Q: What does HSE06 give for orthorhombic MnPtIr2 (space group No. 47) (on the lattice of Co2PtMn)?
A: The computed band gap is 0.00 eV.

Task: estimate the r2SCAN result for hexagonal InCuHf (space group No. 189).
Answer: density of states within about 0.2 eV of the Fermi level 0.303 states/eV per atom

Task: estimate the mBEEF result for orthorhombic Ni3Sr2O5 (space group No. 65) (remark: doubtful: it includes the strain energy of another functional's geometry).
Answer: formation energy -1.81 eV/atom

Task: estimate the LAK result for Al4CO4 (space group Cmc21).
Answer: median energy of the optical transitions 10.09 eV